Simulation summary

compound, space group, case, functional, remark, mean electron mass [electron masses]
HfSnPtSe6, Cm, -, r2SCAN+D3(BJ)-ATM, doubtful, 1.05
CdZn₄SeTe₄, #44, -, rev-vdW-DF2, -, 0.07
Sr8SiGe3O16, P1, -, DFT-PBEsol, -, 0.41
CaPS₃, #148, "freestanding sheet, 1L nanosheet", HISS, -, 0.57
ordered ReS₀.₅Se₁.₅, #2, -, r2SCAN+D3(BJ)-ATM+SOC, -, 0.81
Sr₂SO₅, #5, -, DFT-PBEsol, -, 1.35
BaMgAsH, #156, -, HISS, doubtful, 0.35
Cs₂HfCl₅I, #107, -, DFT (LDA), doubtful, 1.73
CdZn₃STe₃, #38, -, DFT-r2SCAN, -, 0.14
gallium monochloride, #12, -, DFT (LDA), -, 0.52
BaBiSbB₂O₇, #146, -, DFT-HSE06, -, 0.60
MgPb3S4, R-3m, -, OFR2, -, 0.28